Simulation summary

With r²SCAN+rVV10, we obtain for InGaSeS2 in Cmc21 a hole mass (along b) of 0.63 m_e, a hole mass (along a) of 1.4 m_e and a hole mass (along c) of 1.5 m_e.
With r2SCAN meta-GGA, we obtain for Th2Se5 in #60 a hole mass (along a) of 0.14 m_e, a hole mass (along c) of 0.15 m_e and a hole mass (along b) of 6.8 m_e.